Relaxed structures from a DFT study of the asymmetric 61.9° grain boundary (1 -5 5)/(-7 -1 1) (Σ17) in L12 Al3Li

They can include metastable forms and reference structures, such as a clean host or a free molecule. Learned potentials proposed many of the starting structures, and made any amorphous part.

A form of the boundary (159 Al and 53 Li atoms), relaxed in r2SCAN:
212
Lattice="5.6582 0 -0.0008 2.8291 20.2038 -0.0214 0.0052 -6.8787 30.1985" pbc="T T T"
Al 0 0 0
Al 2.829 0 0
Li 1.415 10.102 0
Al 4.244 10.102 0
Al 2.831 3.958 0.541
Al 5.656 3.958 0.541
Al 4.244 14.052 0.59
Li 7.073 14.055 0.584
Al 2.828 7.918 1.09
Al 5.659 7.918 1.09
Al 4.245 18.024 1.12
Li 7.073 18.023 1.134
Al 1.415 1.792 1.68
Li 4.244 1.793 1.689
Al 2.831 11.883 1.755
Al 5.657 11.883 1.755
Al 1.416 5.73 2.205
Li 4.245 5.716 2.224
Al 2.828 15.831 2.255
Al 5.66 15.831 2.254
Al 2.833 -0.379 2.775
Al 5.655 -0.379 2.777
Li 4.244 9.698 2.79
Al 7.073 9.714 2.804
Al 2.836 3.561 3.352
Al 5.654 3.56 3.352
Li 4.245 13.673 3.392
Al 7.074 13.674 3.386
Al 2.836 7.474 3.865
Al 5.654 7.474 3.865
Li 4.245 17.62 3.872
Al 7.074 17.629 3.91
Li 1.416 1.38 4.522
Al 4.245 1.396 4.518
Al 2.827 11.524 4.635
Al 5.663 11.524 4.635
Al 4.244 5.344 5.092
Li 1.415 5.378 5.053
Al 2.838 15.516 5.055
Al 5.651 15.517 5.055
Al 2.838 -0.84 5.489
Al 5.652 -0.84 5.49
Al 4.245 9.237 5.458
Li 7.074 9.22 5.454
Al 2.841 3.221 6.124
Al 5.649 3.221 6.123
Al 4.245 13.451 6.196
Al 7.073 13.497 6.228
Al 2.831 7.106 6.728
Al 5.659 7.106 6.728
Li 7.074 17.155 6.795
Al 4.244 17.084 6.908
Li 1.416 -0.436 7.701
Al 2.844 9.684 7.706
Al 5.646 9.684 7.706
Al 4.246 -0.417 7.785
Al 2.839 12.329 8.209
Al 5.651 12.328 8.208
Li 1.416 2.236 8.252
Al 4.245 2.253 8.251
Li 1.416 4.996 8.298
Li 4.244 5.041 8.325
Al 2.823 15.134 8.356
Al 5.667 15.133 8.357
Li 1.416 7.771 9.144
Al 4.245 7.768 9.145
Al 2.837 17.92 9.209
Al 5.653 17.92 9.209
Al 2.802 0.5 9.929
Al 5.688 0.499 9.929
Li 4.245 10.59 9.881
Al 7.074 10.604 9.861
Al 4.245 13.442 10.288
Li 7.073 13.441 10.319
Al 2.822 3.31 10.367
Al 5.668 3.31 10.368
Al 2.823 6.023 10.84
Al 5.666 6.024 10.841
Li 4.245 16.126 10.842
Al 7.074 16.155 10.793
Al 2.834 8.786 11.44
Al 5.655 8.785 11.44
Al 1.415 -1.32 11.487
Li 4.245 -1.28 11.506
Al 4.244 1.539 12.047
Al 2.833 11.622 12.023
Al 5.655 11.623 12.023
Li 1.416 1.533 12.103
Al 1.416 4.284 12.621
Li 4.244 4.27 12.591
Al 2.831 14.387 12.552
Al 5.657 14.387 12.552
Li 1.416 7.025 13.12
Al 4.244 7.008 13.089
Al 2.823 17.131 13.123
Al 5.665 17.131 13.123
Al 2.831 -0.283 13.721
Al 5.658 -0.283 13.721
Li 4.244 9.795 13.656
Al 7.074 9.808 13.661
Al 4.244 12.603 14.237
Li 7.074 12.597 14.238
Al 2.831 2.497 14.307
Al 5.658 2.497 14.307
Al 2.838 5.27 14.839
Al 5.651 5.27 14.839
Li 4.244 15.37 14.809
Al 7.073 15.374 14.811
Al 1.415 -2.08 15.38
Li 4.244 -2.076 15.382
Al 2.838 8.024 15.352
Al 5.65 8.024 15.352
Al 2.831 10.797 15.884
Al 5.658 10.796 15.884
Li 1.415 0.697 15.953
Al 4.244 0.69 15.954
Al 1.415 3.486 16.53
Li 4.244 3.499 16.536
Al 2.831 13.577 16.47
Al 5.657 13.577 16.47
Al 2.823 -3.837 17.068
Al 5.665 -3.837 17.068
Al 4.244 6.286 17.102
Li 7.073 6.269 17.072
Al 2.831 -1.093 17.639
Al 5.657 -1.093 17.639
Li 4.244 9.024 17.6
Al 7.073 9.01 17.57
Al 4.244 11.755 18.144
Li 7.073 11.761 18.089
Al 2.833 1.671 18.168
Al 5.655 1.672 18.168
Li 4.243 14.574 18.686
Al 7.073 14.614 18.704
Al 2.833 4.508 18.751
Al 5.654 4.508 18.751
Li 4.244 -2.833 19.349
Al 1.415 -2.861 19.399
Al 2.822 7.27 19.35
Al 5.665 7.271 19.351
Al 2.821 9.984 19.824
Al 5.667 9.983 19.824
Li 1.415 -0.147 19.873
Al 4.244 -0.148 19.903
Al 1.415 2.69 20.331
Li 4.244 2.703 20.31
Al 2.8 12.795 20.263
Al 5.687 12.794 20.262
Al 2.835 -4.626 20.982
Al 5.651 -4.627 20.982
Al 4.244 5.526 21.047
Li 7.073 5.523 21.048
Al 2.821 -1.84 21.835
Al 5.666 -1.84 21.835
Li 4.244 8.253 21.867
Li 7.073 8.298 21.893
Al 4.243 11.041 21.941
Li 7.072 11.058 21.94
Al 2.838 0.965 21.983
Al 5.65 0.965 21.983
Al 4.243 13.711 22.406
Al 2.843 3.61 22.485
Al 5.644 3.609 22.486
Li 7.072 13.73 22.491
Al 4.244 -3.79 23.283
Li 1.415 -3.861 23.396
Al 2.83 6.187 23.463
Al 5.658 6.188 23.463
Al 1.415 -0.204 23.963
Al 4.244 -0.157 23.996
Al 2.84 10.073 24.069
Al 5.647 10.073 24.068
Li 1.414 4.073 24.737
Al 4.243 4.057 24.734
Al 2.836 14.134 24.701
Al 5.65 14.133 24.702
Al 2.837 -2.223 25.137
Al 5.65 -2.223 25.137
Li 7.073 7.916 25.139
Al 4.244 7.95 25.099
Al 2.825 1.77 25.556
Al 5.661 1.77 25.556
Al 4.243 11.898 25.673
Li 7.072 11.914 25.669
Al 1.415 -4.335 26.281
Li 4.244 -4.326 26.319
Al 2.834 5.819 26.326
Al 5.653 5.82 26.326
Al 1.415 -0.381 26.805
Li 4.244 -0.38 26.799
Al 2.835 9.733 26.839
Al 5.653 9.733 26.839
Al 1.415 3.58 27.387
Li 4.244 3.596 27.401
Al 2.833 13.672 27.415
Al 5.655 13.673 27.416
Al 2.828 -2.538 27.937
Al 5.66 -2.538 27.937
Li 4.244 7.578 27.967
Al 7.073 7.564 27.986
Al 2.831 1.411 28.437
Al 5.658 1.411 28.437
Li 4.244 11.501 28.503
Al 7.073 11.501 28.511
Li 1.416 -4.729 29.057
Al 4.244 -4.73 29.072
Al 2.829 5.376 29.101
Al 5.66 5.376 29.101
Li 1.416 -0.761 29.607
Al 4.245 -0.759 29.601
Al 2.832 9.336 29.651
Al 5.657 9.336 29.651

A form of the boundary (165 Al and 55 Li atoms), relaxed in r2SCAN:
220
Lattice="5.6582 0 -0.0003 2.8291 20.2038 -0.0055 0.0086 0.9744 31.2209" pbc="T T T"
Li 0 0 0
Al 2.829 0 0
Al 1.415 10.102 0
Al 4.244 10.102 0
Al 4.242 14.071 0.514
Al 7.073 14.071 0.514
Al 2.83 3.977 0.604
Li 5.659 3.98 0.606
Li 5.659 7.913 1.147
Al 4.246 18.005 1.099
Al 7.071 18.005 1.099
Al 2.831 7.912 1.157
Al 2.83 11.893 1.649
Li 5.659 11.893 1.647
Al 1.416 1.778 1.678
Al 4.244 1.778 1.678
Li 5.659 15.85 2.224
Al 2.83 15.855 2.221
Al 1.42 5.748 2.333
Al 4.242 5.748 2.333
Al 1.416 9.693 2.801
Al 4.245 9.692 2.801
Al 2.831 19.778 2.764
Li 5.66 19.763 2.782
Al 4.25 13.699 3.311
Al 7.068 13.7 3.312
Li 2.831 3.57 3.366
Al 5.66 3.568 3.387
Al 4.255 17.608 3.92
Al 7.065 17.608 3.92
Li 2.832 7.53 3.978
Al 5.661 7.528 3.971
Al 1.426 1.327 4.429
Al 4.238 1.327 4.429
Li 2.831 11.479 4.406
Al 5.66 11.505 4.429
Li 2.831 15.476 5.138
Al 5.66 15.463 5.101
Al 1.412 5.356 5.212
Al 4.251 5.356 5.213
Al 1.422 9.385 5.589
Al 4.24 9.385 5.589
Al 5.661 19.42 5.609
Li 2.832 19.451 5.553
Li 5.661 3.018 6.03
Al 2.832 3.075 6.014
Al 4.254 13.219 6.021
Al 7.068 13.22 6.021
Al 2.832 7.319 6.742
Al 4.25 17.387 6.738
Al 7.073 17.387 6.738
Li 5.661 7.381 6.772
Al 1.417 0.88 7.336
Al 4.247 0.88 7.335
Li 5.66 11 7.321
Al 2.831 10.95 7.434
Al 1.431 3.509 8.244
Al 4.234 3.51 8.244
Li 2.832 13.609 8.23
Al 5.662 13.603 8.316
Al 1.426 6.167 8.728
Al 4.239 6.167 8.728
Li 2.833 16.289 8.763
Al 5.662 16.253 8.753
Al 1.411 8.979 8.879
Al 4.252 8.98 8.879
Al 2.834 19.073 8.928
Li 5.663 19.072 8.863
Al 2.833 1.637 9.699
Li 5.662 1.634 9.703
Al 4.238 11.759 9.739
Al 7.086 11.759 9.738
Li 2.833 4.445 10.405
Al 5.662 4.447 10.389
Al 4.218 14.546 10.449
Al 7.106 14.545 10.448
Al 2.833 7.274 10.805
Li 5.662 7.29 10.815
Al 4.252 17.353 10.845
Al 7.073 17.353 10.845
Al 5.662 9.999 11.322
Al 4.249 20.072 11.33
Al 7.076 20.073 11.33
Li 2.832 9.961 11.36
Al 1.421 2.628 11.972
Al 4.246 2.627 11.972
Al 2.832 12.721 12.007
Li 5.662 12.756 12.027
Al 1.42 5.464 12.546
Al 4.246 5.464 12.546
Li 2.833 15.576 12.61
Al 5.662 15.575 12.569
Al 1.419 8.221 13.067
Al 4.246 8.221 13.067
Al 2.833 18.328 13.096
Li 5.662 18.316 13.084
Al 2.833 0.849 13.62
Li 5.662 0.859 13.631
Al 4.252 10.967 13.644
Al 7.071 10.967 13.644
Li 2.833 3.639 14.189
Al 5.662 3.644 14.194
Al 4.249 13.756 14.231
Al 7.075 13.758 14.231
Al 2.833 6.44 14.76
Li 5.662 6.436 14.761
Al 4.248 16.54 14.806
Al 7.075 16.539 14.806
Li 2.833 9.202 15.32
Al 5.662 9.212 15.328
Al 4.254 19.309 15.343
Al 7.07 19.309 15.343
Al 1.425 1.861 15.879
Al 4.24 1.861 15.878
Al 2.833 11.958 15.893
Li 5.662 11.968 15.901
Al 1.419 4.631 16.415
Al 4.246 4.63 16.415
Li 2.833 14.734 16.46
Al 5.661 14.73 16.461
Al 1.419 7.412 16.99
Al 4.246 7.413 16.99
Al 2.832 17.526 17.027
Li 5.662 17.531 17.032
Al 1.423 10.203 17.577
Al 4.242 10.203 17.577
Li 2.832 20.31 17.59
Al 5.662 20.321 17.601
Al 5.661 2.842 18.125
Li 2.832 2.854 18.137
Al 4.248 12.949 18.154
Al 7.075 12.949 18.154
Li 5.661 5.593 18.611
Al 2.832 5.595 18.652
Al 4.249 15.706 18.675
Al 7.074 15.706 18.675
Li 2.832 8.414 19.194
Al 5.662 8.449 19.215
Al 4.249 18.543 19.249
Al 7.074 18.542 19.25
Al 1.418 1.097 19.891
Al 4.245 1.098 19.891
Al 2.833 11.171 19.9
Li 5.662 11.209 19.861
Al 1.422 3.816 20.376
Al 4.242 3.816 20.376
Li 2.833 13.88 20.406
Al 5.662 13.895 20.416
Al 1.388 6.625 20.773
Al 4.276 6.624 20.773
Al 2.832 16.723 20.832
Li 5.661 16.725 20.816
Al 1.408 9.411 21.483
Al 4.257 9.411 21.482
Li 2.833 19.536 21.518
Al 5.662 19.533 21.522
Al 5.66 2.097 22.293
Al 4.242 12.19 22.342
Al 7.084 12.191 22.342
Li 2.832 2.097 22.359
Al 2.832 4.917 22.468
Li 5.662 4.881 22.458
Al 4.255 15.003 22.493
Al 7.069 15.003 22.493
Al 2.833 7.567 22.905
Li 5.662 7.561 22.992
Al 4.26 17.66 22.977
Al 7.064 17.661 22.977
Al 5.663 10.22 23.787
Li 2.834 10.17 23.9
Al 4.247 20.29 23.886
Al 7.077 20.29 23.885
Li 2.833 13.789 24.449
Al 1.421 3.783 24.483
Al 4.245 3.783 24.484
Al 5.663 13.851 24.479
Al 1.427 7.95 25.2
Al 4.241 7.951 25.2
Al 5.662 18.095 25.207
Li 2.833 18.151 25.192
Al 2.833 1.75 25.612
Al 4.254 11.785 25.632
Al 7.072 11.785 25.632
Li 5.662 1.719 25.668
Al 4.243 15.814 26.008
Al 7.082 15.814 26.009
Al 2.834 5.707 26.12
Li 5.663 5.694 26.083
Al 2.834 9.664 26.792
Li 5.663 9.691 26.815
Al 4.257 19.843 26.792
Al 7.069 19.843 26.792
Al 2.833 13.642 27.25
Li 5.663 13.64 27.243
Al 1.429 3.562 27.301
Al 4.239 3.562 27.301
Al 2.834 17.602 27.834
Al 1.426 7.47 27.909
Al 4.245 7.471 27.91
Li 5.663 17.6 27.855
Li 2.834 1.407 28.439
Al 4.249 11.478 28.421
Al 7.079 11.477 28.42
Al 5.664 1.392 28.458
Al 4.252 15.422 28.889
Al 7.074 15.422 28.888
Li 2.836 5.32 28.998
Al 5.665 5.315 29
Al 4.25 19.391 29.543
Al 7.079 19.391 29.543
Li 2.836 9.277 29.574
Al 5.665 9.276 29.572
Al 1.423 3.165 30.122
Al 4.249 3.165 30.122
Li 2.835 13.257 30.074
Al 5.664 13.258 30.064
Li 2.835 17.19 30.615
Al 5.665 17.193 30.617
Al 1.421 7.099 30.707
Al 4.253 7.099 30.707

A form of the boundary (159 Al and 53 Li atoms), relaxed in r2SCAN:
212
Lattice="5.6582 0 -0.0007 2.8291 20.2038 -0.0015 0.0049 -6.8412 30.184" pbc="T T T"
Al 0 0 0
Al 2.829 0 0
Li 1.415 10.102 0
Al 4.244 10.102 0
Al 2.831 3.959 0.563
Al 5.656 3.959 0.563
Al 4.244 14.047 0.567
Li 7.073 14.052 0.566
Al 2.829 7.922 1.102
Al 5.659 7.922 1.102
Al 4.244 18.024 1.115
Li 7.073 18.019 1.102
Al 1.415 1.792 1.701
Li 4.244 1.797 1.702
Al 2.83 11.884 1.743
Al 5.658 11.884 1.743
Al 1.416 5.732 2.221
Li 4.245 5.717 2.243
Al 2.829 15.824 2.223
Al 5.661 15.824 2.223
Al 2.829 -0.379 2.781
Al 5.659 -0.377 2.782
Li 4.244 9.705 2.791
Al 7.073 9.723 2.805
Al 2.837 3.56 3.375
Al 5.652 3.559 3.375
Li 4.245 13.672 3.374
Al 7.074 13.676 3.366
Al 2.836 7.487 3.872
Al 5.653 7.488 3.872
Li 4.244 17.607 3.851
Al 7.073 17.592 3.86
Li 1.416 1.384 4.559
Al 4.244 1.391 4.569
Al 2.828 11.539 4.629
Al 5.663 11.539 4.63
Al 2.834 15.51 5.025
Al 5.655 15.51 5.025
Li 1.415 5.395 5.063
Al 4.244 5.363 5.101
Al 2.843 -0.882 5.455
Al 5.645 -0.882 5.455
Li 7.074 9.238 5.455
Al 4.245 9.257 5.46
Al 2.843 3.251 6.145
Al 5.647 3.251 6.144
Al 4.245 13.475 6.197
Al 7.073 13.504 6.219
Al 2.831 7.137 6.735
Al 5.659 7.137 6.736
Li 7.074 17.158 6.769
Al 4.245 17.061 6.869
Al 1.416 -0.47 7.675
Li 4.245 -0.312 7.695
Al 2.843 9.724 7.705
Al 5.647 9.725 7.704
Li 1.416 2.239 8.241
Al 2.838 12.366 8.216
Al 5.651 12.366 8.216
Al 4.246 2.356 8.295
Li 1.416 5.021 8.297
Li 4.245 5.111 8.348
Al 2.818 15.173 8.366
Al 5.672 15.174 8.367
Li 1.416 7.81 9.146
Al 4.245 7.818 9.151
Al 2.809 17.936 9.189
Al 5.68 17.936 9.189
Al 2.832 0.532 9.865
Al 5.658 0.531 9.864
Li 4.245 10.633 9.885
Al 7.074 10.643 9.865
Al 4.244 13.487 10.289
Li 7.073 13.467 10.331
Al 2.814 3.363 10.376
Al 5.675 3.363 10.376
Al 2.823 6.067 10.845
Al 5.667 6.068 10.845
Li 4.245 16.175 10.825
Al 7.073 16.164 10.822
Al 1.415 -1.274 11.443
Al 2.835 8.829 11.448
Al 5.654 8.829 11.448
Li 4.245 -1.246 11.47
Li 1.416 1.547 12.045
Al 4.244 1.567 12.039
Al 2.834 11.663 12.031
Al 5.655 11.663 12.031
Al 1.416 4.313 12.612
Li 4.245 4.318 12.605
Al 2.831 14.422 12.562
Al 5.657 14.422 12.562
Li 1.416 7.055 13.115
Al 4.245 7.054 13.095
Al 2.827 17.169 13.108
Al 5.662 17.169 13.109
Al 2.828 -0.254 13.696
Al 5.66 -0.254 13.696
Li 4.244 9.843 13.664
Al 7.073 9.847 13.667
Al 4.244 12.641 14.248
Al 2.829 2.523 14.284
Al 5.66 2.522 14.284
Li 7.074 12.637 14.252
Al 2.836 5.301 14.838
Al 5.653 5.302 14.837
Li 4.244 15.406 14.818
Al 7.073 15.406 14.819
Al 2.835 8.059 15.346
Al 5.652 8.06 15.346
Al 1.415 -2.045 15.364
Li 4.244 -2.045 15.366
Li 1.415 0.724 15.931
Al 4.245 0.72 15.935
Al 2.828 10.839 15.9
Al 5.659 10.838 15.899
Al 1.415 3.514 16.517
Li 4.244 3.518 16.52
Al 2.828 13.615 16.488
Al 5.66 13.615 16.488
Al 2.826 -3.808 17.075
Al 5.662 -3.808 17.075
Al 4.243 6.307 17.089
Li 7.073 6.305 17.069
Al 2.832 -1.061 17.621
Al 5.657 -1.061 17.622
Li 4.243 9.043 17.578
Al 7.072 9.047 17.572
Al 4.244 11.794 18.144
Li 7.073 11.814 18.138
Al 2.834 1.698 18.153
Al 5.654 1.698 18.152
Al 2.834 4.532 18.735
Al 5.653 4.532 18.736
Li 4.244 14.607 18.713
Al 7.073 14.635 18.741
Al 2.822 7.293 19.338
Al 5.665 7.294 19.339
Al 1.415 -2.803 19.361
Li 4.244 -2.814 19.358
Al 2.813 9.998 19.808
Al 5.674 9.998 19.808
Li 1.415 -0.106 19.853
Al 4.244 -0.126 19.894
Al 1.414 2.718 20.319
Li 4.244 2.728 20.298
Al 2.831 12.83 20.319
Al 5.656 12.829 20.319
Al 2.808 -4.575 20.995
Al 5.679 -4.575 20.995
Al 4.243 5.543 21.032
Li 7.073 5.551 21.038
Al 2.816 -1.813 21.816
Al 5.671 -1.813 21.817
Li 4.243 8.25 21.836
Li 7.073 8.34 21.887
Al 4.243 11.005 21.889
Li 7.072 11.122 21.943
Al 2.837 0.995 21.968
Al 5.651 0.995 21.968
Al 2.841 3.636 22.48
Al 5.646 3.637 22.479
Li 4.244 13.673 22.488
Al 7.073 13.831 22.508
Al 4.244 -3.7 23.315
Li 1.414 -3.797 23.415
Al 2.83 6.223 23.448
Al 5.658 6.224 23.448
Al 1.415 -0.144 23.965
Al 4.244 -0.115 23.987
Al 2.842 10.11 24.039
Al 5.645 10.11 24.039
Li 1.414 4.122 24.729
Al 4.243 4.103 24.724
Al 2.843 14.242 24.728
Al 5.645 14.243 24.729
Al 4.244 7.998 25.083
Li 7.073 7.966 25.121
Al 2.833 -2.149 25.159
Al 5.654 -2.149 25.159
Al 2.825 1.822 25.553
Al 5.661 1.822 25.554
Al 4.244 11.97 25.615
Li 7.073 11.977 25.625
Al 1.415 -4.231 26.324
Li 4.244 -4.246 26.332
Al 2.835 5.873 26.312
Al 5.652 5.874 26.311
Al 1.415 -0.315 26.818
Li 4.243 -0.311 26.81
Al 2.836 9.802 26.808
Al 5.652 9.801 26.809
Al 1.415 3.637 27.379
Li 4.244 3.656 27.393
Al 2.829 13.738 27.402
Al 5.66 13.739 27.402
Li 4.244 7.644 27.94
Al 2.828 -2.463 27.96
Al 5.66 -2.463 27.961
Al 7.073 7.629 27.963
Al 2.831 1.477 28.441
Al 5.658 1.477 28.441
Li 4.244 11.564 28.482
Al 7.073 11.568 28.482
Li 1.415 -4.659 29.081
Al 4.244 -4.664 29.068
Al 2.829 5.438 29.082
Al 5.66 5.439 29.082
Li 1.415 -0.691 29.618
Al 4.244 -0.686 29.616
Al 2.832 9.402 29.621
Al 5.657 9.402 29.621

A form of the boundary (168 Al and 56 Li atoms), relaxed in r2SCAN:
224
Lattice="5.6582 0 0.0004 2.8291 20.2038 -0.0117 0.0113 4.8849 31.8048" pbc="T T T"
Al 4.241 12.084 0.217
Al 7.075 12.084 0.217
Al 2.83 1.977 0.304
Li 5.658 1.975 0.295
Al 4.244 16.064 0.805
Al 7.073 16.064 0.805
Al 2.83 5.946 0.905
Li 5.659 5.951 0.903
Al 2.83 9.893 1.403
Li 5.659 9.89 1.404
Al 4.245 19.989 1.4
Al 7.073 19.99 1.4
Al 2.83 13.881 1.885
Li 5.659 13.883 1.857
Al 1.418 3.754 1.987
Al 4.243 3.754 1.987
Al 2.831 17.829 2.533
Li 5.66 17.833 2.53
Al 1.421 7.734 2.627
Al 4.241 7.734 2.626
Al 4.251 11.667 2.994
Al 7.069 11.667 2.995
Li 2.831 1.529 3.097
Al 5.66 1.543 3.077
Al 4.248 15.688 3.609
Al 7.072 15.688 3.609
Li 2.832 5.565 3.672
Al 5.661 5.567 3.696
Li 2.831 9.513 4.247
Al 5.661 9.539 4.248
Al 4.258 19.554 4.247
Al 7.063 19.555 4.247
Al 5.66 13.466 4.55
Li 2.831 13.463 4.555
Al 1.424 3.318 4.733
Al 4.24 3.318 4.734
Al 1.411 7.393 5.547
Li 2.831 17.399 5.523
Al 5.66 17.361 5.491
Al 4.253 7.393 5.551
Li 5.662 1.228 5.85
Al 4.246 11.434 5.766
Al 7.077 11.435 5.766
Al 2.832 1.199 5.903
Li 5.662 5.021 6.33
Al 2.833 5.083 6.314
Al 4.272 15.005 6.29
Al 7.051 15.004 6.29
Al 2.833 9.474 7.106
Li 5.662 9.467 7.076
Al 4.249 19.378 7.053
Al 7.076 19.38 7.054
Al 1.418 2.861 7.636
Al 4.249 2.861 7.636
Li 2.833 12.815 7.733
Al 5.663 12.816 7.696
Al 2.834 15.489 8.512
Li 5.663 15.541 8.516
Al 1.432 5.483 8.551
Al 4.235 5.483 8.551
Al 1.42 8.144 9
Al 4.247 8.143 8.999
Li 2.834 18.202 9.024
Al 5.664 18.248 9.06
Al 2.834 21.034 9.207
Li 5.663 21.058 9.171
Al 1.418 10.925 9.31
Al 4.25 10.926 9.31
Al 2.834 3.615 10.002
Li 5.663 3.605 10.004
Al 4.254 13.687 10.023
Al 7.074 13.687 10.023
Li 2.834 6.419 10.706
Al 5.663 6.425 10.69
Al 4.254 16.49 10.655
Al 7.075 16.49 10.655
Al 2.834 9.21 11.131
Li 5.664 9.216 11.146
Al 4.244 19.324 11.117
Al 7.085 19.324 11.117
Al 1.419 1.835 11.622
Al 4.25 1.834 11.622
Li 2.835 11.921 11.668
Al 5.664 11.922 11.675
Al 1.422 4.596 12.278
Al 4.247 4.596 12.278
Al 2.835 14.688 12.272
Li 5.665 14.702 12.274
Li 2.836 17.514 12.83
Al 5.665 17.519 12.837
Al 1.424 7.414 12.867
Al 4.245 7.413 12.867
Al 1.422 10.166 13.389
Al 4.248 10.166 13.389
Al 2.836 20.276 13.363
Li 5.665 20.281 13.375
Al 2.835 2.813 13.917
Li 5.664 2.811 13.921
Al 4.254 12.921 13.931
Al 7.076 12.921 13.931
Li 2.835 5.597 14.507
Al 5.665 5.597 14.51
Al 4.25 15.704 14.492
Al 7.08 15.705 14.492
Al 2.835 8.384 15.085
Li 5.665 8.385 15.086
Al 4.251 18.485 15.062
Al 7.08 18.484 15.062
Li 2.836 11.153 15.632
Al 5.665 11.154 15.633
Al 4.255 21.259 15.628
Al 7.076 21.259 15.628
Al 1.425 3.811 16.18
Al 4.246 3.811 16.18
Al 2.836 13.916 16.175
Li 5.665 13.916 16.176
Al 1.421 6.586 16.746
Al 4.25 6.585 16.746
Li 2.836 16.685 16.722
Al 5.666 16.686 16.723
Al 1.421 9.365 17.315
Al 4.251 9.366 17.315
Al 2.836 19.473 17.297
Li 5.666 19.473 17.301
Al 1.425 12.149 17.876
Al 4.247 12.149 17.876
Li 2.837 22.259 17.887
Al 5.666 22.257 17.891
Li 2.836 4.789 18.433
Al 5.665 4.794 18.445
Al 4.253 14.904 18.419
Al 7.079 14.904 18.419
Al 4.256 17.657 18.941
Al 7.076 17.656 18.941
Al 2.836 7.551 18.971
Li 5.665 7.556 18.977
Li 2.836 10.368 19.534
Al 5.666 10.382 19.535
Al 4.254 20.474 19.53
Al 7.079 20.474 19.53
Al 2.837 13.148 20.133
Li 5.666 13.149 20.14
Al 4.251 23.236 20.186
Al 7.081 23.235 20.186
Al 1.416 5.746 20.69
Al 4.257 5.746 20.69
Li 2.837 15.854 20.662
Al 5.667 15.86 20.676
Al 2.838 18.645 21.117
Li 5.666 18.651 21.102
Al 1.426 8.58 21.153
Al 4.247 8.58 21.152
Al 1.427 11.383 21.785
Al 4.247 11.383 21.785
Li 2.838 21.465 21.803
Al 5.667 21.455 21.806
Al 4.251 14.144 22.498
Al 7.083 14.145 22.498
Li 2.838 4.012 22.637
Al 5.667 4.036 22.601
Al 2.837 6.822 22.747
Li 5.667 6.868 22.783
Al 4.254 16.927 22.809
Al 7.08 16.926 22.807
Li 2.838 9.528 23.291
Al 5.667 9.581 23.295
Al 4.265 19.587 23.256
Al 7.069 19.587 23.256
Al 2.838 12.254 24.112
Li 5.668 12.254 24.075
Al 4.252 22.209 24.172
Al 7.083 22.208 24.172
Li 2.839 15.603 24.731
Al 5.668 15.596 24.702
Al 1.425 5.69 24.754
Al 4.252 5.692 24.755
Al 1.45 10.066 25.518
Al 4.229 10.065 25.517
Li 2.839 20.049 25.478
Al 5.668 19.987 25.493
Al 5.669 23.871 25.904
Al 1.424 13.635 26.042
Al 4.255 13.636 26.041
Li 2.839 23.842 25.958
Al 2.841 7.709 26.317
Li 5.669 7.671 26.284
Al 4.248 17.677 26.256
Al 7.09 17.677 26.26
Al 4.261 21.752 27.074
Al 7.076 21.752 27.074
Al 2.84 11.604 27.258
Li 5.669 11.607 27.253
Al 1.438 5.515 27.56
Al 4.243 5.516 27.561
Al 2.84 15.531 27.559
Li 5.669 15.557 27.56
Al 2.84 19.503 28.111
Li 5.669 19.505 28.135
Al 1.429 9.382 28.199
Al 4.253 9.382 28.199
Al 2.841 23.527 28.731
Li 5.67 23.54 28.71
Al 1.432 13.403 28.813
Al 4.25 13.403 28.813
Al 4.26 17.336 29.182
Al 7.079 17.336 29.181
Li 2.841 7.237 29.277
Al 5.67 7.241 29.275
Al 4.258 21.316 29.821
Al 7.083 21.316 29.821
Al 5.67 11.189 29.922
Li 2.842 11.187 29.95
Al 1.428 5.08 30.408
Al 4.256 5.081 30.408
Li 2.842 15.18 30.404
Al 5.671 15.177 30.405
Li 2.842 19.119 30.905
Al 5.671 19.124 30.903
Al 1.428 9.006 31.003
Al 4.257 9.006 31.003
Li 2.842 23.095 31.512
Al 5.671 23.093 31.503
Al 1.426 12.986 31.59
Al 4.26 12.986 31.591
